Calculated properties

When N₂O₇Zr in Pna2₁ is calculated with r²SCAN+rVV10, the net magnetic moment μ is 0.00 μB per atom.